## monoclinic calcium nickel germanide Ca₃Ni₄Ge₂ (#12)
r2SCAN meta-GGA results
DOS at E_F: 0.50 per eV per atom

## orthorhombic Rh-Ir-Al compound Rh₃IrAl₄ (#47)
r2SCAN meta-GGA results
DOS at E_F: 0.24 per eV per atom

## monoclinic barium cerium protactinium phosphide Ba₂CePaP₄ (#10)
r2SCAN+rVV10 results
DOS at E_F: 0.50 per eV per atom

## rhombohedral Mg-Pt-Zn compound Mg₄PtZn₂ (#166)
r2SCAN meta-GGA results
DOS at E_F: 0.27 per eV per atom

## monoclinic C₂OSc₈ (#12)
r2SCAN meta-GGA results
DOS at E_F: 0.43 per eV per atom

## EuCu4P3 (P4/mmm)
r2SCAN meta-GGA results
DOS at E_F: 0.30 per eV per atom

## Ti3TaN2 (Cmcm)
r2SCAN meta-GGA results
DOS at E_F: 0.40 per eV per atom

## tetragonal Co-Rh-Ir compound CoRh₃Ir₁₂ (#123)
r2SCAN meta-GGA results
DOS at E_F: 0.89 per eV per atom

## tetragonal ordered Zr₀.₅Ti₀.₅Ga₃ (#123)
r2SCAN meta-GGA results
DOS at E_F: 0.47 per eV per atom

## orthorhombic strontium gallium germanide Sr₃Ga₂Ge₂ (#71)
r2SCAN meta-GGA results
DOS at E_F: 0.26 per eV per atom

## tetragonal Y-Cu-Ag compound Y₅Cu₂Ag (#140)
r2SCAN meta-GGA results
DOS at E_F: 0.96 per eV per atom

## VCo6Ga5 (Cmmm)
r2SCAN meta-GGA results
DOS at E_F: 0.35 per eV per atom

## tetragonal Co-Pt-Ga compound Co₄PtGa₅ (#123)
r2SCAN meta-GGA results
DOS at E_F: 0.33 per eV per atom

## Zr7Ag (Fm-3m)
r2SCAN meta-GGA results
DOS at E_F: 1.75 per eV per atom

## CaPtCuAl5 (Imm2)
r2SCAN meta-GGA results
DOS at E_F: 0.24 per eV per atom

## Sr3YbMn2O8 (Amm2)
r2SCAN+U results
DOS at E_F: 0.36 per eV per atom

## Fe₄NdSb₁₂ skutterudite
r2SCAN meta-GGA results
DOS at E_F: 0.21 per eV per atom

## monoclinic cesium cerium chloride Cs₅Ce₂Cl₁₂ (#12)
r2SCAN+U results
DOS at E_F: 0.59 per eV per atom

## Pd3Au8 (C2/m)
r2SCAN meta-GGA results
DOS at E_F: 0.26 per eV per atom

## rhombohedral thallium tantalum chloride Tl₆TaCl₁₂ (#148)
r2SCAN+rVV10 results
DOS at E_F: 0.58 per eV per atom

## SrMg2Ga (P4/nmm)
r2SCAN meta-GGA results
DOS at E_F: 0.46 per eV per atom

## monoclinic Ag-Au-Zn compound Ag₂Au₄Zn₃ (#12)
r2SCAN meta-GGA results
DOS at E_F: 0.22 per eV per atom

## tetragonal Ta-Pd-Al compound TaPd₅Al₂ (#139)
r2SCAN meta-GGA results
DOS at E_F: 0.43 per eV per atom

## monoclinic Ca-Ir-Ga compound Ca₃IrGa₃ (#12)
r2SCAN meta-GGA results
DOS at E_F: 0.63 per eV per atom